Simulation summary

Task: estimate the PET-MAD-S 1.6 (machine-learned potential) result for Ca2Bi (space group I4/mmm).
Answer: isotropic shear modulus μ (Hill approximation) 24.93 GPa, VRH Young's modulus 59.04 GPa, elastic constant C11 58.61 GPa, elastic constant C12 13.36 GPa, elastic constant C13 13.92 GPa and elastic constant C33 84.51 GPa

Q: What does r2SCAN+D3(BJ) give for cubic CsPbF3 (space group Pm-3m)?
A: The effective mass of electrons is 0.42 m_0.